DFT results

[PBEsol] Ti₄Ag₂Al₉Fe (space group Cm), near configuration: mean density of states in a window of roughly ±0.4 eV centred on EF = 0.545 states/eV per atom, spin polarization ratio near the Fermi energy = -8.85 %, total magnetization of the cell = 3.861 μ_B, maximum local spin moment = 2.135 μ_B